Calculated properties

formula	space group	system	theory	frequency below which heat is carried (50%) [cm-1]	frequency below which heat is carried (90%) [cm-1]
Na4P3	Cmcm, #63	evaluated at temperature T = 300 K	r²SCAN	66	156
HfPt4Sb4Zr2	I-42m, #121	evaluated at temperature T = 300 K	r²SCAN	41	94